Simulation summary

- clean tungsten (110) surface, reaction MoO2(acac)2 → C10H13MoO6* + H* (by C-H scission; MoO2(acac)2 = bis(acetylacetonato)dioxomolybdenum) at a full inhibitor layer of acetylacetone (enol) (bound by Hacac → C5H7O2* + ½ H2; 2.7 per nm²), less one molecule per cell,, lateral cell area: 1.48 nm²: r²SCAN+rVV10 reacting C···H separation at the transition state 1.49 Å, reacting H···W separation at the transition state 1.87 Å, reacting C···W separation at the transition state 2.57 Å
- bare Ru(0001), reaction C3H8ClSi* → CH2* + C2H6ClSi* at a full inhibitor layer of chlorotrimethylsilane (bound by SiMe3Cl → SiC3H8Cl* + ½ H2; 2.5 per nm²), 1.57 nm² cell: transition-state theory on optB88-vdW//r²SCAN+rVV10 (remark: r2SCAN+rVV10 missed its lab check on layers' densities and losses; some of the layer's molecules broke further as it was packed; with estimated vibrations) Arrhenius activation energy for the forward reaction (250 °C) 0.05 eV, base-10 logarithm of the forward rate constant in s⁻¹ at 250 °C 11.9, log10 of forward reaction events per site per second at 250 °C, disregarding the reverse reaction 11.8
- bare TaN(100), cubic phase, distorted, tetrakis(dimethylamido)hafnium adsorbed on a full inhibitor layer of 3-hexyne (bound by hexyne → C6H9* + ½ H2; 3.2 per nm²), A = 1.54 nm², P = 10 Pa: transition-state theory on rev-vdW-DF2//r²SCAN+rVV10 (remark: not checked against measurements; its electronic state is in doubt; the ideal slab's distortion is peculiar to this cell; with estimated vibrations) base-10 logarithm of the equilibrium fractional coverage of the intact adsorbate at 250 °C, without reactions -9.4
- chlorinated monoclinic HfO2(-111) surface with 2.3 terminal and 6.9 bridging Cl atoms per nm², reaction Cl* + Hf(MeCp)2Me(OMe) → Me* + Hf(MeCp)2Cl(OMe) (Hf(MeCp)2Me(OMe) = methoxo(methyl)bis(methylcyclopentadienyl)hafnium), A = 1.31 nm², P = 10 Pa: transition-state theory on rev-vdW-DF2//r²SCAN+rVV10 (remark: this method missed its lab check on sticking probabilities; includes the strain of a crowded layer) Arrhenius activation energy of the reaction from the adsorbed state at 250 °C 1.76 eV, log10 k_fwd (k_fwd in s⁻¹, adsorbed reactant) at 250 °C -6.2, log10(k_rev/s⁻¹) at 250 °C -4.8, base-10 logarithm of the reactive sticking coefficient, 250 °C -19.5
- clean molybdenum (110) surface, reaction Mo(CO)6 → Mo(CO)6* (between the inhibitors) at a full inhibitor layer of iodoethane (bound by EtI → C2H5* + I*; 2.6 per nm²), less one molecule per cell,, A = 1.54 nm², P = 10 Pa: transition-state theory on r²SCAN+rVV10 (remark: not checked against measurements; from a constrained structure, not a true saddle; the inhibitors move aside, over an unknown barrier; the top is only an upper limit; the top may be a constrained point on the way into the layer; with estimated vibrations) lg(r_net / s⁻¹) per site, competing pathways excluded, T = 150 °C 4.2, lg(r_net / s⁻¹) per site, competing pathways excluded, T = 250 °C 4.2, lg(r_net / s⁻¹) per site, competing pathways excluded, T = 350 °C 4.1
- amorphous WO3 with 4.1 OH per nm² (a model of tungsten's native oxide), carrying the product of O-H* + MoOF4 → O-MoOF3* + HF, H2 adsorbed, 1.46 nm² cell, gas at 10 Pa: transition-state theory on rev-vdW-DF2//r²SCAN+rVV10 (remark: not checked against measurements; one patch of a glass that a learned potential made; the precursor's own reaction is doubtful) base-10 logarithm of the equilibrium fractional coverage of the intact adsorbate at 250 °C, without reactions -6.5
- TiN (100), bare, reaction [C6H6N]* + Si2Cl6 → Cl* + [C6H6N]Si(SiCl3)Cl2 at a full inhibitor layer of aniline (bound by aniline → C6H6N* + ½ H2; 4.5 per nm²), A = 1.78 nm², P = 10 Pa: transition-state theory on r²SCAN+rVV10 (remark: not checked against measurements; a higher saddle may lie on the way; its electronic state is in doubt; other bonds change too; with estimated vibrations) lg(r_net / s⁻¹) per site, competing pathways excluded, T = 250 °C -22.7, lg(r_net / s⁻¹) per site, competing pathways excluded, T = 400 °C -18.0, lg(r_net / s⁻¹) per site, competing pathways excluded, T = 550 °C -14.9
- SiOCH model surface of methylated a-SiO2 (2.8 Si-CH3/nm², 1.4 OH/nm²), reaction O-H* + Si(NCO)4 → O-Si(NCO)3* + HNCO at a full inhibitor layer of (dimethylamino)trimethylsilane (bound by SiMe3(NMe2) + H* → SiC3H9* + C2H7N; 0.7 per nm²), lateral cell area: 1.45 nm²: r²SCAN+rVV10 (remark: not checked against measurements; one patch of a glass that a learned potential made; the slab may have a lower form) apparent barrier (transition state vs. separated reactants) 1.04 eV, ETS − EIS, with the adsorbed state as initial state (IS) 1.81 eV, ΔE‡ shift of the TS level by the inhibitor (inhibited − uninhibited, best site on each) 0.50 eV, energy change of reaction from isolated reactants to adsorbed products -0.64 eV, ΔEr for non-interacting reactants going to non-interacting products -0.24 eV
- Si(100)-(2×1), with one H on each dimer atom, carrying the product of Si-H* + Ru(C6H6)(chd) → Si-Ru(C6H6)(chd·H)*, H2 adsorbed, 1.18 nm² cell, gas at 10 Pa: transition-state theory on ωB97M-V//r²SCAN+rVV10 (remark: not checked against measurements) base-10 logarithm of the equilibrium fractional coverage of the intact adsorbate at 250 °C, without reactions -6.9
- O-MoOCl3*-bearing amorphous Ta2O5 surface with 4.7 OH per nm², made by O-H* + MoOCl4 → O-MoOCl3* + HCl, reaction MoOCl3* + H2 → MoHOCl2* + HCl, A = 1.27 nm², P = 10 Pa: transition-state theory on ωB97M-V//r²SCAN+rVV10 (remark: not checked against measurements; a lower path may exist; one patch of a glass that a learned potential made; the precursor's own reaction is doubtful; the slab has a lower form) lg(r_net / s⁻¹) per site, competing pathways excluded, T = 150 °C -10.5, lg(r_net / s⁻¹) per site, competing pathways excluded, T = 250 °C -8.0, lg(r_net / s⁻¹) per site, competing pathways excluded, T = 350 °C -6.3, lg(r_net / s⁻¹) per site, competing pathways excluded, T = 450 °C -5.1
- wurtzite-type CoO(0001) surface with a bridging OH coverage of 5.7 nm⁻² (model of the native oxide of Co), reaction O-H* + Ru(EtCp)2 → O-Ru(EtCp)* + EtCpH (Ru(EtCp)2 = bis(ethylcyclopentadienyl)ruthenium) at a full inhibitor layer of 3-hexyne (bound by hexyne + H* → C6H11*; 2.8 per nm²), less one molecule per cell,, lateral cell area: 1.40 nm²: optB88-vdW//r²SCAN+rVV10 (remark: not checked against measurements; this method nearly closes the oxide's gap) apparent barrier (transition state vs. separated reactants) 1.51 eV, ETS − EIS, with the adsorbed state as initial state (IS) 2.67 eV, ΔE‡ shift of the TS level by the inhibitor (inhibited − uninhibited, best site on each) 0.88 eV, energy change of reaction from isolated reactants to adsorbed products 0.64 eV, ΔEr for non-interacting reactants going to non-interacting products 1.05 eV
- amorphous TiO2 surface bearing 4.1 OH groups per nm², reaction O-H* + Ru(EtCp)(dmpd) → O-Ru(EtCp)* + Hdmpd (Ru(EtCp)(dmpd) = (2,4-dimethylpentadienyl)(ethylcyclopentadienyl)ruthenium), A = 1.46 nm², P = 10 Pa: transition-state theory on r²SCAN+rVV10 (remark: this method missed its lab check on sticking probabilities; a lower path may exist; one patch of a glass that a learned potential made) base-10 logarithm of the reactive sticking coefficient, 250 °C -1.7